Computed values

transition-state theory on r²SCAN+rVV10 gives the reaction HfCl4 → HfCl3* + Cl* at a full inhibitor layer of 1-hexyne (bound by BuCCH + OH* → C6H9* + H2O; 5.0 per nm²), less one molecule per cell, on amorphous HfO2 with 6.7 OH per 100 Å² of surface (1.19 nm² supercell, gas pressure 10 Pa) (remark: not checked against measurements; from a constrained structure, not a true saddle; one patch of a glass that a learned potential made; the top may be a constrained point on the way into the layer; with estimated vibrations) a log10 of the frequency factor for reaction of the adsorbed molecule in s⁻¹ at 250 °C of 12.1 and a log10(k/s⁻¹) from the adsorbed state at 250 °C of 8.2.

r²SCAN+rVV10 predicts that the reaction [C6H5N]H* + Mo(NMe2)4 → [C6H5N]Mo(NMe2)3* + HNMe2 (Mo(NMe2)4 = tetrakis(dimethylamido)molybdenum) at a full inhibitor layer of aniline (bound by aniline → C6H6N* + ½ H2; 2.7 per nm²), less one molecule per cell, on W (110), bare (lateral cell area: 1.48 nm²) (remark: not checked against measurements) has an E_TS relative to the separated reactants of 0.06 eV, an energy of the adsorbed products relative to the separated reactants of -0.69 eV and an E(separated products) − E(separated reactants) of -0.79 eV.

transition-state theory on optB88-vdW//r²SCAN+rVV10 gives the reaction N-H* + Hf(OtBu)4 → N-Hf(OtBu)3* + tBuOH (Hf(OtBu)4 = tetrakis(tert-butoxo)hafnium) on NH-terminated TiN(111) (a full NH monolayer on the sites of the next N layer) (1.47 nm² supercell, gas pressure 10 Pa) (remark: r2SCAN+rVV10 missed its lab check on sticking probabilities; the saddle covers only part of the step) a log10 of the site-normalized net reaction rate in s⁻¹ at 150 °C, with competing channels neglected of -1.4, a log10 of the site-normalized net reaction rate in s⁻¹ at 250 °C, with competing channels neglected of -2.2, a log10 of the site-normalized net reaction rate in s⁻¹ at 350 °C, with competing channels neglected of -2.8 and a log10 of the site-normalized net reaction rate in s⁻¹ at 450 °C, with competing channels neglected of -3.2.

r²SCAN+rVV10 gives the reaction O-H* + SiH2I2 → O-SiHI2* + H2 at a full inhibitor layer of (dimethylamino)trimethylsilane (bound by SiMe3(NMe2) + H* → SiC3H9* + C2H7N; 2.8 per nm²) on amorphous SiO2 with 4.1 OH per nm² (1.45 nm² cell) (remark: not checked against measurements; one patch of a glass that a learned potential made; the slab has a lower form) an E_TS relative to the separated reactants of 1.81 eV, an activation barrier from the adsorbed state of 2.23 eV, a shift of the transition-state energy by the inhibitor, inhibited less uninhibited surface, each at its best site of 1.19 eV, an energy of the adsorbed products relative to the separated reactants of -0.43 eV and an E(separated products) − E(separated reactants) of -0.43 eV.

transition-state theory on r²SCAN+rVV10 gives the reaction Al(iBu)3 → C12H26Al* + H* (by C-H scission; Al(iBu)3 = triisobutylaluminium) at a full inhibitor layer of butanethiol (bound by BuSH → C4H9S* + ½ H2; 5.7 per nm²) on Ru (0001), bare (1.57 nm² supercell, gas pressure 10 Pa) (remark: not checked against measurements; from a constrained structure, not a true saddle; the final products' energy is unknown; the inhibitors move aside, over an unknown barrier; with estimated vibrations) a log10 of the site-normalized net reaction rate in s⁻¹ at 150 °C, with competing channels neglected of -34.8, a log10 of the site-normalized net reaction rate in s⁻¹ at 250 °C, with competing channels neglected of -28.7 and a log10 of the site-normalized net reaction rate in s⁻¹ at 350 °C, with competing channels neglected of -24.4.

optB88-vdW//r²SCAN+rVV10 predicts that (benzene)(1,3-cyclohexadiene)ruthenium adsorbed on a full inhibitor layer of butanethiol (bound by BuSH → C4H9S* + ½ H2; 6.1 per nm²) on Cu (111), bare (lateral cell area: 1.48 nm²) (remark: not checked against measurements) has a molecular adsorption energy (negative if bound) of -0.54 eV.